Simulation summary

We ran OFR2 on SrMo15 (space group R-3m) (large pair separation) and found that its density of states within about 0.4 eV of the Fermi level is 0.659 states/eV per atom.

When the (010) surface of SrCaO4 (space group C2/m) (7.1 Å film) is calculated with DFT (PBEsol), the ionization potential is 3.5 eV.

When a neutral nickel vacancy (site 4 of 4) in Pt2PdNi9 (space group P4/mmm) (simulation box of 48 atoms) is calculated with r2SCAN meta-GGA, the mean outward shift of the defect site's first shell of neighbours is -0.019 Å and the largest shift of a host atom is 0.083 Å.

When Sc2Zr2Ag (110) (space group I4/mmm) (9.0 Å thin film) is calculated with DFT-LDA (remark: doubtful: it includes the strain energy of another functional's geometry), the surface energy is 1.4 J/m2.

We ran r2SCAN meta-GGA on CaMgAuAl (001) (space group C2/m) (22.7 Å thin film) and found that its work function is 3.3 eV.

When a neutral platinum vacancy in Fe2PtNi (space group I4/mmm) (simulation box of 32 atoms) is calculated with r2SCAN meta-GGA (remark: doubtful), the net spin moment of the cell is 56.62 μB.

We ran HSEsol on a neutral manganese vacancy in YMn2B2 (space group I4/mmm) (simulation box of 25 atoms) and found that its density of states within about 0.4 eV of the Fermi level is 0.297 states/eV per atom, its spin polarisation near the Fermi level is 3.70 %, its net spin moment of the cell is 20.14 μB and its largest spin moment on one atom is 3.014 μB.

We ran DFT (PBEsol) on ZrTiTa12W2 (space group Fm-3) and found that its density of states within about 0.4 eV of the Fermi level is 1.011 states/eV per atom and its energy of mixing from TiTa6W and ZrTa6W in the Pm-3 structure is -9.247 meV/atom.

We ran r2SCAN meta-GGA on Na substituting for Lu in zircon-type LuVO4 (space group I41/amd) (1 in 6) and found that its largest spin moment on one atom is 0.193 μB.

When zinc on the silicon site (site 1 of 3) in Co3Ni2Si10 (space group I4/mmm) (10% Zn doping) is calculated with r2SCAN meta-GGA, the lattice constant a is 3.786 Å, the lattice constant c is 26.84 Å, the mean distance from the doped site to its 4 nearest neighbours is 2.396 Å and the change in volume per atom is 1.653 %.

We ran DFT (PBEsol) on the (100) surface of TbAgTe2 (space group P-421m) (13.9 Å film) (remark: not the ground state) and found that its magnetic moment is 1.5 μB/atom.

We ran r2SCAN meta-GGA on the (010) surface of HgSn3SbAs (space group P21/m) (6.1 Å film) and found that its mean distance to the nearest neighbour is 2.837 Å, its distance between the film's outermost nuclei is 4.530 Å and its shortest distance between two atoms is 2.715 Å.

We ran r2SCAN+SOC on Nb14VPt (space group P4/mmm) and found that its density of states within about 0.4 eV of the Fermi level is 1.053 states/eV per atom.

When a neutral potassium vacancy (site 2 of 2) in K4RuN6O12 (space group R-3) (simulation box of 46 atoms) is calculated with r2SCAN meta-GGA, the net spin moment of the cell is 1 μB.

When zinc on the tin site in cubic SnO2 (space group Pa-3) (substituted fraction x = 1/16) is calculated with r2SCAN meta-GGA, the net spin moment of the cell is 2 μB and the largest spin moment on one atom is 0.186 μB.

We ran MS-B86bl on a neutral nickel vacancy (5-fold site) in Ni5Ge3 (space group P63/mcm) (Ni-rich limit, 32-atom supercell) (remark: doubtful: it includes the strain energy of another functional's geometry) and found that its formation energy is 0.4 eV.

When a sheet of TaSnS4 (space group C2/m) (1 layer) is calculated with rVV10, the formation energy is -0.7 eV/atom.

When RhSbS (001) (space group P213) (9.0 Å thin film) is calculated with HSE06 hybrid DFT, the electron affinity is 4.6 eV.

When aluminum on the germanium site in GeSi4C4Sn (space group Cm) (substituted fraction x = 1/5) is calculated with HSE06 hybrid DFT, the substitution energy is 0.1 eV.

When rhodium on the titanium site in rock-salt TiN (substituted fraction x = 1/16) is calculated with DFT (PBEsol), the substitution energy is 6.0 eV.

We ran r2SCAN+D3(BJ)-ATM on Zn3Se2Te (space group I-4m2) and found that its calculated widest gap near the Fermi level is 1.614 eV and its calculated gap between filled and empty levels is 1.614 eV.

When Y3PtZn3Si2 (space group P-62m) is calculated with DFT (PBEsol) (remark: without LO-TO splitting), the highest zone-center phonon is 314 cm-1.

When silicon on the germanium site (5-fold site) in Na2Cu3Ge4O12 (space group P-1) (substituted fraction x = 1/8) is calculated with HSE06 hybrid DFT (remark: not the ground state), the net spin moment of the cell is 6 μB and the largest spin moment on one atom is 0.779 μB.

When the (010) surface of BaRu2Ge2 (space group Fddd) (15.7 Å film) is calculated with GAM, the density of states within about 0.2 eV of the Fermi level is 0.567 states/eV per atom.